Computed values

An In atom (bonded to 5 O and 1 H; to 5 O without the defect; 1.93 Å from the defect) at an O vacancy with one H 3.9 Å away (charge +1; as H on metal; the missing O was bonded to 1 In and 3 Zn; the metals nearest to the vacant site are Zn at 2.0 Å, Zn at 2.1 Å, Zn at 2.4 Å, In at 2.5 Å and In at 3.0 Å) in amorphous In-Ga-Zn oxide (In:Ga:Zn = 3:1:1) was studied in LAK on r2SCAN geometries (remark: such values missed their lab check, which had only other elements; a learned potential made the glass), where its nuclear quadrupole interaction constant C_Q(¹¹⁵In) equals 258 MHz.
Within LAK on r2SCAN geometries, an In atom (neighbours O at 2.18, 2.20, 2.22, 2.26 and 2.32 Å; H at 1.78 Å; nearest metal In at 3.08 Å; 1.78 Å from the defect) at interstitial H (charge -1; as H on metal; nearest metals In at 1.8 Å, In at 2.3 Å, In at 2.5 Å, In at 3.1 Å and In at 3.1 Å) in a-InZnO (In:Zn = 5:1) (remark: such values missed their lab check, which had only other elements; a learned potential made the glass; usually not the lowest form at this charge; includes a lasting rearrangement of the glass) is found to have a nuclear quadrupole interaction constant C_Q(¹¹⁵In) of -268 MHz and an electric field gradient asymmetry parameter of 0.70.
An In atom (bonded to 5 O; 3.30 Å from the defect) at interstitial H (charge -1; as a hydroxyl; nearest metals In at 2.6 Å, In at 2.7 Å, In at 2.8 Å, Zn at 3.2 Å and In at 3.2 Å) in amorphous phase of In-Ga-Zn-O with 4:1:1 cation stoichiometry was studied in r2SCAN meta-GGA (remark: such values missed their lab check, which had only other elements; a learned potential made the glass; it may ionize in a larger cell; metals trap two of the electrons, and in HSE06 such forms are almost never as stable as charge +1), where its nuclear quadrupole interaction constant C_Q(¹¹⁵In) equals 328 MHz and its electric field gradient asymmetry parameter equals 0.64.
An In atom (bonded to 5 O and 1 H; to 6 O without the defect; 2.04 Å from the defect) at an O vacancy holding one H (charge +1; as H on metal; the missing O was bonded to 4 In; nearest metals In at 2.1 Å, In at 2.2 Å, In at 2.4 Å, In at 2.7 Å and Zn at 3.0 Å) in amorphous phase of In-Ga-Zn-O with 2:1:3 cation stoichiometry was studied in HSE06 on r2SCAN geometries (remark: such values missed their lab check, which had only other elements; a learned potential made the glass), where its nuclear quadrupole interaction constant C_Q(¹¹⁵In) equals -247 MHz.
Within LAK on r2SCAN geometries, an In atom (bonded to 5 O; 3.37 Å from the defect) at interstitial H (charge +1; as a hydroxyl; nearest metals Ga at 2.4 Å, In at 2.6 Å, In at 2.7 Å, In at 2.8 Å and In at 3.1 Å) in a-InGaO (In:Ga = 3:1) (remark: such values missed their lab check, which had only other elements; a learned potential made the glass) is found to have a nuclear quadrupole interaction constant C_Q(¹¹⁵In) of -349 MHz.
Within LAK on r2SCAN geometries, an In atom (bonded to 5 O; 3.69 Å from the defect) at an O vacancy holding one H (charge -1; as H on metal; the missing O was bonded to 2 In and 2 Ga; nearest metals In at 1.8 Å, Ga at 2.0 Å, In at 2.1 Å, Ga at 2.5 Å and Ga at 3.7 Å) in amorphous In-Ga oxide (In:Ga = 1:2) (remark: such values missed their lab check, which had only other elements; a learned potential made the glass; metals trap two of the electrons, and in HSE06 such forms are almost never as stable as charge +1) is found to have a nuclear quadrupole interaction constant C_Q(¹¹⁵In) of 176 MHz.
Within r2SCAN meta-GGA, an In atom (bonded to 4 O; 3.12 Å from the defect) at an O vacancy holding two H (charge +2; as one H on metal and a hydroxyl; the missing O was bonded to 1 In and 2 Ga; nearest metals Ga at 1.9 Å, In at 2.1 Å, Ga at 2.5 Å, In at 3.1 Å and Ga at 3.5 Å) in amorphous phase of In-Ga-Zn-O with 2:3:1 cation stoichiometry (remark: such values missed their lab check, which had only other elements; a learned potential made the glass) is found to have a nuclear quadrupole interaction constant C_Q(¹¹⁵In) of 196 MHz and an electric field gradient asymmetry parameter of 0.73.
An In atom (bonded to 5 O; 3.83 Å from the defect) at interstitial H (charge +1; as a hydroxyl; nearest metals In at 2.8 Å, In at 2.9 Å, In at 2.9 Å, In at 3.0 Å and In at 3.0 Å) in amorphous phase of In-Ga-Zn-O with 10:1:1 cation stoichiometry was studied in HSE06 on r2SCAN geometries (remark: such values missed their lab check, which had only other elements; a learned potential made the glass; includes a lasting rearrangement of the glass), where its nuclear quadrupole interaction constant C_Q(¹¹⁵In) equals 273 MHz.
Within r2SCAN meta-GGA, an In atom (bonded to 5 O at 2.08 to 2.20 Å) in a-InGaO (In:Ga = 1:1) (defect-free, quenched sample 6) (remark: such values missed their lab check, which had only other elements; a learned potential made the glass) is found to have a nuclear quadrupole interaction constant C_Q(¹¹⁵In) of -127 MHz and an electric field gradient asymmetry parameter of 0.86.
An In atom (bonded to 5 O; 2.68 Å from the defect) at interstitial H (charge -1; as H on metal; nearest metals In at 1.9 Å, In at 2.2 Å, In at 2.7 Å, In at 2.8 Å and Ga at 2.9 Å) in amorphous phase of In-Ga-Zn-O with 3:2:1 cation stoichiometry was studied in LAK on r2SCAN geometries (remark: such values missed their lab check, which had only other elements; a learned potential made the glass; usually not the lowest form at this charge), where its nuclear quadrupole interaction constant C_Q(¹¹⁵In) equals 267 MHz.
An In atom (bonded to 5 O; 3.79 Å from the defect) at interstitial H (charge +1; as a hydroxyl; nearest metals Ga at 2.3 Å, Ga at 2.4 Å, Ga at 2.7 Å, Ga at 3.0 Å and Ga at 3.0 Å) in amorphous phase of In-Ga-Zn-O with 1:4:1 cation stoichiometry was studied in r2SCAN meta-GGA (remark: such values missed their lab check, which had only other elements; a learned potential made the glass), where its nuclear quadrupole interaction constant C_Q(¹¹⁵In) equals 118 MHz and its electric field gradient asymmetry parameter equals 0.86.
Within r2SCAN meta-GGA, an In atom (bonded to 5 O; to 4 O without the defect; 3.18 Å from the defect) at an O vacancy (charge +2; the missing O was bonded to 3 In; nearest metals In at 2.4 Å, In at 2.5 Å, Zn at 2.8 Å, In at 3.2 Å and In at 3.4 Å) in a-InZnO (In:Zn = 2:1) (remark: such values missed their lab check, which had only other elements; a learned potential made the glass) is found to have a nuclear quadrupole interaction constant C_Q(¹¹⁵In) of 291 MHz and an electric field gradient asymmetry parameter of 0.77.
An In atom (bonded to 5 O; 3.43 Å from the defect) at an O vacancy holding one H (charge -1; as H on metal; the missing O was bonded to 2 In and 1 Ga; nearest metals In at 1.9 Å, In at 2.0 Å, Ga at 2.8 Å, In at 3.4 Å and In at 3.4 Å) in a-InGaO (In:Ga = 2:1) was studied in LAK on r2SCAN geometries (remark: such values missed their lab check, which had only other elements; a learned potential made the glass; it may ionize in a larger cell; metals trap two of the electrons, and in HSE06 such forms are almost never as stable as charge +1; includes a lasting rearrangement of the glass), where its nuclear quadrupole interaction constant C_Q(¹¹⁵In) equals -266 MHz.
An In atom (bonded to 5 O; 3.30 Å from the defect) at an O vacancy holding one H (charge -1; as H on metal; the missing O was bonded to 2 In and 2 Zn; nearest metals Zn at 1.7 Å, Zn at 2.0 Å, In at 2.3 Å, In at 2.4 Å and Ga at 3.5 Å) in amorphous In-Ga-Zn oxide (In:Ga:Zn = 5:1:3) was studied in HSE06 on r2SCAN geometries (remark: such values missed their lab check, which had only other elements; a learned potential made the glass; it may ionize in a larger cell; metals trap two of the electrons, and in HSE06 such forms are almost never as stable as charge +1), where its nuclear quadrupole interaction constant C_Q(¹¹⁵In) equals 246 MHz.
Within r2SCAN meta-GGA, an In atom (bonded to 5 O; 3.64 Å from the defect) at an O vacancy holding two H (charge 0; as two H on metals; the missing O was bonded to 4 Zn; nearest metals Zn at 1.7 Å, Zn at 2.0 Å, Zn at 2.5 Å, Zn at 3.1 Å and Zn at 3.4 Å) in a-InZnO (In:Zn = 1:3) (remark: such values missed their lab check, which had only other elements; a learned potential made the glass; includes a lasting rearrangement of the glass) is found to have a nuclear quadrupole interaction constant C_Q(¹¹⁵In) of -114 MHz and an electric field gradient asymmetry parameter of 0.03.
An In atom (bonded to 5 O at 2.03 to 2.28 Å) in amorphous InGaZnO4 quenched at 3 K/ps (defect-free, quenched sample 6) was studied in HSE06 on r2SCAN geometries (remark: such values missed their lab check, which had only other elements; a learned potential made the glass), where its nuclear quadrupole interaction constant C_Q(¹¹⁵In) equals 61 MHz.